Calculated properties

beta-silicon nitride, arsenic-on-nitrogen substitution (AsN), charge -3, spin 1/2, on the N site with 3 Si at a mean 1.74 Å, about C1 symmetry, nucleus: Si with 3 N at 1.86 to 1.88 Å, 2.67 Å from the atom with the most spin
functional: HSE06
remark: this charge is never the stable one; the isotropic part lacks core polarization
²⁹Si a_iso: 38.1 MHz
anisotropic HF interaction constant b for ²⁹Si (defined by A∥ = a + 2b): -13.4 MHz

silicon-I, substitutional manganese (MnSi), charge +1, spin 1, about Td symmetry, nucleus: Si with 3 Si at 2.35 Å and 1 Mn at 2.49 Å, 2.49 Å from the atom with the most spin, mean of 4 alike
functional: r2SCAN on HSE06 geometries
remark: may be spin-contaminated; the isotropic part lacks core polarization
²⁹Si a_iso: 55.1 MHz
anisotropic HF interaction constant b for ²⁹Si (defined by A∥ = a + 2b): 11.9 MHz

4H-SiC [P63mc], Cr on Si's site, 4H polytype, charge -1, spin 3/2, on the quasi-cubic site of Si, about Cs symmetry, nucleus: Si with 4 C at 1.86 to 1.90 Å, 3.05 Å from the atom with the most spin, mean of 2 alike
functional: r2SCAN on HSE06 geometries
remark: the isotropic part lacks core polarization
²⁹Si a_iso: -11.1 MHz
anisotropic HF interaction constant b for ²⁹Si (defined by A∥ = a + 2b): -0.86 MHz